Calculated properties

compound, case, method, A(¹³C) principal value (smallest in magnitude) [MHz], principal ¹³C hyperfine coupling constant of intermediate magnitude [MHz], largest-magnitude principal component of the carbon-13 HFC tensor [MHz], core contribution to A_iso(¹³C) [MHz]
zinc-blende silicon carbide, "defect pair of an Al dopant on a Si site and a B dopant on a C site (Al(Si)–B(C)), 3C polytype, charge -1, spin 1/2, about C3v symmetry, nucleus: C with 3 Si at 1.85 to 1.86 Å and 1 Al at 1.96 Å, 3.29 Å from the atom with the most spin, mean of 3 alike", HSE, 8.06, 8.18, 20.1, -3.97
diamond (carbon), "defect pair of a substitutional N atom and a substitutional S atom (N(C)–S(C)), charge +2, spin 1/2, about C3v symmetry, nucleus: C with 1 N at 1.49 Å and 3 C at 1.52 to 1.56 Å, 1.49 Å from the atom with the most spin, mean of 3 alike", HSE, -4.43, -6.92, -8.16, 1.96